DFT results

Within HSE06, SrMgOTe (P63mc, No. 186) is found to have a compression modulus of 47 GPa.

Within PBEsol, K2PtS2 (Cmc21) is found to have a compression modulus of 38 GPa.

Zr3Ag3Cu2 (P-62m, No. 189) was studied in r2SCAN, where its compression modulus equals 117 GPa.

Within PET-OMat-S (machine-learned potential), Li4SrAs2 (R-3m) is found to have a compression modulus of 37 GPa.

Within PBEsol, Hf2Cr3Pt (R-3m, No. 166) is found to have a compression modulus of 217 GPa.

Within PBEsol, NaMgIrH6 (F-43m, No. 216) is found to have a compression modulus of 57 GPa.

Ba2Te2SeS (P1, No. 1) was studied in PBEsol, where its compression modulus equals 29 GPa.

Lu3ScC2Cl4 (Pm, No. 6) was studied in HSE06+D3(BJ), where its compression modulus equals 52 GPa.

AgAl3As2Te2 (P-4m2, No. 115) was studied in PBEsol+D3(BJ), where its compression modulus equals 65 GPa.

Sr2AgAuCu2Si4 (C222, No. 21) was studied in HSE12s, where its compression modulus equals 82 GPa.

MgCd2Zn3S6 (P3m1, No. 156) was studied in PBEsol, where its compression modulus equals 67 GPa.

Ti2NiAl3 (P3m1, No. 156) was studied in PBEsol, where its compression modulus equals 112 GPa.

VWB4 (Immm, No. 71) was studied in PET-OMat-S (machine-learned potential), where its compression modulus equals 272 GPa.

Within PET-OMat-S (machine-learned potential), CaZnSSe (P-4m2) is found to have a compression modulus of 46 GPa.

LaAuNiZn (R3m, No. 160) was studied in PBEsol, where its compression modulus equals 91 GPa.

Within r2SCAN, Rb2NaIrCl6 (I4/m, No. 87) is found to have a compression modulus of 26 GPa.